Computed values

Within vdW-DF-cx, Al₃Ga₅TeSe₇ in P3m1 (under biaxial strain of -2.25% in the (0001) plane, other dimensions fixed) is found to have a calculated smallest direct gap of 0.602 eV.

Within RS-DDH, Al₂ZnSeTe₃ in P1 (uniaxially strained by -0.75% along [001]) is found to have a calculated smallest direct gap of 2.571 eV.